Calculated properties

DFT (PBEsol) run on Sr4CaCdPNBi2 (space group P4mm) (remark: doubtful: the cell and its end members may not have kept one structure) finished: formation energy referenced to the P4/mmm phases of Sr4CaCdN2Bi2 and Sr4CaCdP2Bi2 = 18.09 meV per atom